Task: estimate the rev-vdW-DF2//r2SCAN+rVV10 result for the reaction Ga (adatom) + Si (top layer) → Ga (top layer) + Si (adatom) (an adatom's exchange into the top layer) on clean Si(001)-(2×1) surface, εxx = εyy = −1.5% (2.29 nm² surface cell) (remark: not checked against measurements).
Answer: reaction energy 0.69 eV

Task: estimate the PBEsol on r2SCAN+rVV10 geometries result for a short-circuited Mo(110)/ZrO2(001)/Mo(110) capacitor with a polar Pca2_1 film (8 cation planes thick, bcc Mo strained to fit the film, abrupt single-domain model, polarization counted from cubic fluorite, with 1/2 O added and 1/2 H added for each outermost cation at its top interface, at the bottom electrode) (remark: the same calculation in r2SCAN+rVV10 missed its lab check; includes any change in the interface's bonding).
Answer: change in the electron barrier on polarization switching (pointing away from the electrode minus toward it) 0.03 eV

Task: estimate the HISS result for an O vacancy near the amorphous SiO2/β-Ga2O3(-201) interface (3.0 Å into β-Ga2O3 from interface 2, site bonded to 4 Ga) (remark: one site in one model; a metastable level in HSE06; includes a wider rearrangement of the stack; not converged with the cell's size; the same calculation in HSE06 missed its lab check).
Answer: transition level above valence band of β-Ga2O3 (+2/+1) 4.63 eV

Task: estimate the rev-vdW-DF2 on r2SCAN+rVV10 geometries result for one CO2 molecule in amorphous C96H54 (a-C:H, [H] = 36 at.%) (at one cell's bottleneck, in a ring of 23 C atoms, centred 1.52 Å from the nearest atom of the undisturbed glass, closest contact O to H 1.83 Å) (remark: not checked against measurements; the glass is a bond-switching model; for the intact gas, which may also react with the glass).
Answer: barrier to permeation (highest point of the easiest path through the glass, relative to the free gas) 2.16 eV and barrier to diffusion (highest point of the easiest path through the glass, relative to the lowest site) 1.96 eV